ωB97X-D3(BJ) predicts that gaseous SrH2 (name: strontium dihydride) has a distance from central Sr to ligand H of 2.180 angstrom and a θ(H–Sr–H) of 133 degrees.
ωB97X-D3(BJ) predicts that gaseous SrH (name: strontium monohydride) has an interatomic distance d(Sr-H) of 2.153 angstrom.